Calculated properties

1. platinum aluminum germanide (Pt7AlGe2) (I4/mmm): MACE-MPA-0 (machine-learned potential) elastic constant C44 68.43 GPa, Poisson's ratio (Hill average) 0.362, longitudinal speed of sound in a polycrystal 4.172 km/s, transverse speed of sound in a polycrystal 1.940 km/s, elastic Debye temperature 257.5 K
2. zirconium cobalt gallium silicide (Zr2Co12GaSi6) (Pm), widely separated impurity pair: DFT (r2SCAN) theoretical gap between filled and empty levels 0.000 eV
3. intermetallic RuSn2 (I4/mcm), Pt substitutional on Ru, substitution level 1/8: DFT (LDA) density of states within about 0.4 eV of the Fermi level 0.585 states/eV per atom
4. cadmium tin selenide (Cd4SnSe5) (I4/mmm), (100) slab, d_slab = 8.1 Å: DFT (r2SCAN) electron affinity 4.05 eV